Calculated properties

Calculations on CuSb2 (space group #58) with r2SCAN meta-GGA (remark: with most of the surface rearranged) yield a surface energy weighted by Wulff facet area fractions of 0.46 J m⁻², a Wulff area fraction of the main facet family of 31 %, a flatness of the Wulff construction of 1.11, an elongation of the Wulff polyhedron of 1.03, a Wadell sphericity of the Wulff polyhedron of 0.93 and a formation energy of a 5 nm nanoparticle of 0.173 eV per atom. Calculations on HgSn11Se22 (space group P-1) with r2SCAN+rVV10 yield a surface energy weighted by Wulff facet area fractions of 0.27 J m⁻², a Wulff area fraction of the main facet family of 49 %, a flatness of the Wulff construction of 2.87, an elongation of the Wulff polyhedron of 1.03, a Wadell sphericity of the Wulff polyhedron of 0.77 and a formation energy of a 5 nm nanoparticle of -0.337 eV per atom. Calculations on CsTa3W4SnSb2 (space group C2/m) with r2SCAN+rVV10 yield a surface energy weighted by Wulff facet area fractions of 0.49 J m⁻², a Wulff area fraction of the main facet family of 81 %, a flatness of the Wulff construction of 7.67, an elongation of the Wulff polyhedron of 1.09 and a Wadell sphericity of the Wulff polyhedron of 0.49. Calculations on SrFe2O4 (space group I422) with r2SCAN+U yield a surface energy weighted by Wulff facet area fractions of 0.42 J m⁻², a Wulff area fraction of the main facet family of 65 %, a flatness of the Wulff construction of 1, an elongation of the Wulff polyhedron of 1.35, a Wadell sphericity of the Wulff polyhedron of 0.86 and a formation energy of a 5 nm nanoparticle of -1.896 eV per atom. Calculations on Cs2La4Te5 (space group #164) with r2SCAN+rVV10 yield a surface energy weighted by Wulff facet area fractions of 0.27 J m⁻², a Wulff area fraction of the main facet family of 57 %, a flatness of the Wulff construction of 2.91, an elongation of the Wulff polyhedron of 1 and a formation energy of a 5 nm nanoparticle of -1.515 eV per atom. Calculations on Tl2SiF6 (space group P-3m1) with r2SCAN meta-GGA yield a surface energy weighted by Wulff facet area fractions of 0.15 J m⁻², a Wulff area fraction of the main facet family of 44 %, a flatness of the Wulff construction of 1.6, an elongation of the Wulff polyhedron of 1, a Wadell sphericity of the Wulff polyhedron of 0.86 and a formation energy of a 5 nm nanoparticle of -2.849 eV per atom. With r2SCAN meta-GGA, we obtain for Sc3Rh4Hg2H (space group #139) (face: (0 0 1)) a surface energy weighted by Wulff facet area fractions of 0.75 J m⁻², a Wulff area fraction of the main facet family of 59 %, a flatness of the Wulff construction of 3.15, an elongation of the Wulff polyhedron of 1, a Wadell sphericity of the Wulff polyhedron of 0.73 and a formation energy of a 5 nm nanoparticle of -0.531 eV per atom. With r2SCAN meta-GGA, we obtain for RbScHf2Se6 (space group #162) a surface energy weighted by Wulff facet area fractions of 0.30 J m⁻², a Wulff area fraction of the main facet family of 46 %, a flatness of the Wulff construction of 2.34, an elongation of the Wulff polyhedron of 1, a Wadell sphericity of the Wulff polyhedron of 0.81 and a formation energy of a 5 nm nanoparticle of -1.633 eV per atom. With r2SCAN+rVV10, we obtain for Cs2Bi2Ta2WO12 (space group #12) a surface energy weighted by Wulff facet area fractions of 0.49 J m⁻², a Wulff area fraction of the main facet family of 56 %, a flatness of the Wulff construction of 2.52, an elongation of the Wulff polyhedron of 1.19, a Wadell sphericity of the Wulff polyhedron of 0.75 and a formation energy of a 5 nm nanoparticle of -2.294 eV per atom. With r2SCAN+rVV10, we obtain for CsHf8Cu4Si8P4Se4Br (space group Cmmm) a surface energy weighted by Wulff facet area fractions of 0.43 J m⁻², a Wulff area fraction of the main facet family of 83 % and a flatness of the Wulff construction of 7.99. With r2SCAN meta-GGA, we obtain for BiInO3 (space group #87) a surface energy weighted by Wulff facet area fractions of 0.40 J m⁻², a Wulff area fraction of the main facet family of 48 %, a flatness of the Wulff construction of 1.2, an elongation of the Wulff polyhedron of 1, a Wadell sphericity of the Wulff polyhedron of 0.89 and a formation energy of a 5 nm nanoparticle of -1.348 eV per atom. Calculations on CsAlTa4Te4 (space group #83) with r2SCAN+rVV10 yield a surface energy weighted by Wulff facet area fractions of 0.22 J m⁻², a Wulff area fraction of the main facet family of 93 %, a flatness of the Wulff construction of 1, an elongation of the Wulff polyhedron of 6.85, a Wadell sphericity of the Wulff polyhedron of 0.60 and a formation energy of a 5 nm nanoparticle of -0.499 eV per atom. With r2SCAN+rVV10, we obtain for GaAlAs2 (space group P63mc) a surface energy weighted by Wulff facet area fractions of 0.95 J m⁻² and a flatness of the Wulff construction of 1. With r2SCAN+rVV10, we obtain for CsTa8Si2Te8 (space group #89) a surface energy weighted by Wulff facet area fractions of 0.24 J m⁻², a Wulff area fraction of the main facet family of 62 %, a flatness of the Wulff construction of 1, an elongation of the Wulff polyhedron of 7.43, a Wadell sphericity of the Wulff polyhedron of 0.64 and a formation energy of a 5 nm nanoparticle of -0.583 eV per atom. Calculations on Sr2(SeO4)2·H2O (space group #152) with r2SCAN meta-GGA (remark: with most of the surface rearranged) yield a surface energy weighted by Wulff facet area fractions of 0.36 J m⁻², a Wulff area fraction of the main facet family of 78 %, a flatness of the Wulff construction of 1, an elongation of the Wulff polyhedron of 2.06, a Wadell sphericity of the Wulff polyhedron of 0.82 and a formation energy of a 5 nm nanoparticle of -1.625 eV per atom. Calculations on LiAl7O2N6 (space group #10) with r2SCAN meta-GGA yield a surface energy weighted by Wulff facet area fractions of 1.16 J m⁻², a Wulff area fraction of the main facet family of 66 %, a flatness of the Wulff construction of 4.09, an elongation of the Wulff polyhedron of 1.08, a Wadell sphericity of the Wulff polyhedron of 0.65 and a formation energy of a 5 nm nanoparticle of -1.810 eV per atom. Calculations on Na2V2As2O (space group I4/mmm) (face: (0 0 1)) with r2SCAN meta-GGA yield a surface energy weighted by Wulff facet area fractions of 0.51 J m⁻², a Wulff area fraction of the main facet family of 60 %, a flatness of the Wulff construction of 2.98, an elongation of the Wulff polyhedron of 1, a Wadell sphericity of the Wulff polyhedron of 0.76 and a formation energy of a 5 nm nanoparticle of -1.059 eV per atom. Calculations on Ge17Se2 (space group #166) with DFT (PBEsol) yield a surface energy weighted by Wulff facet area fractions of 0.41 J m⁻², a Wulff area fraction of the main facet family of 68 %, a flatness of the Wulff construction of 4.06, an elongation of the Wulff polyhedron of 1 and a formation energy of a 5 nm nanoparticle of 0.087 eV per atom. With r2SCAN+rVV10, we obtain for RbKCuVSe4 (space group #22) a surface energy weighted by Wulff facet area fractions of 0.30 J m⁻², a Wulff area fraction of the main facet family of 37 %, a flatness of the Wulff construction of 1.18, an elongation of the Wulff polyhedron of 2.44, a Wadell sphericity of the Wulff polyhedron of 0.82 and a formation energy of a 5 nm nanoparticle of -0.976 eV per atom. Calculations on EuGe2-type BaSi2 with r2SCAN meta-GGA yield a surface energy weighted by Wulff facet area fractions of 0.50 J m⁻², a Wulff area fraction of the main facet family of 27 %, a flatness of the Wulff construction of 1, an elongation of the Wulff polyhedron of 1.39, a Wadell sphericity of the Wulff polyhedron of 0.93 and a formation energy of a 5 nm nanoparticle of -0.321 eV per atom. Calculations on Cd2Zn2Ti9N8 (space group #164) (face: (0 1 6)) with r2SCAN meta-GGA yield a surface energy weighted by Wulff facet area fractions of 0.86 J m⁻², a Wulff area fraction of the main facet family of 57 %, a flatness of the Wulff construction of 3, an elongation of the Wulff polyhedron of 1, a Wadell sphericity of the Wulff polyhedron of 0.70 and a formation energy of a 5 nm nanoparticle of -1.411 eV per atom. With r2SCAN meta-GGA, we obtain for Y2Ni2I (space group #194) a surface energy weighted by Wulff facet area fractions of 0.64 J m⁻², a Wulff area fraction of the main facet family of 55 %, a flatness of the Wulff construction of 2.95, an elongation of the Wulff polyhedron of 1, a Wadell sphericity of the Wulff polyhedron of 0.77 and a formation energy of a 5 nm nanoparticle of -0.578 eV per atom. Calculations on PrZnAsO (space group #129) with r2SCAN meta-GGA yield a surface energy weighted by Wulff facet area fractions of 0.72 J m⁻², a flatness of the Wulff construction of 1.26, an elongation of the Wulff polyhedron of 1, a Wadell sphericity of the Wulff polyhedron of 0.83 and a formation energy of a 5 nm nanoparticle of -1.853 eV per atom. Calculations on Ti6GaC5Sb (space group P21/m) (face: (1 1 -4)) with r2SCAN meta-GGA yield a surface energy weighted by Wulff facet area fractions of 1.17 J m⁻², a Wulff area fraction of the main facet family of 44 %, a flatness of the Wulff construction of 2.02, an elongation of the Wulff polyhedron of 1.03, a Wadell sphericity of the Wulff polyhedron of 0.78 and a formation energy of a 5 nm nanoparticle of -0.732 eV per atom.